DFT-r2SCAN predicts that the Ca-Al-Zn compound Ca3Al4Zn2 (space group P-62m) has a ρ(300 K) of 24.4 μΩ cm.
DFT-r2SCAN gives the Pd-Pt-Sn compound PdPtSn4 (space group P4/mmm) a ρ(300 K) of 12.5 μΩ cm.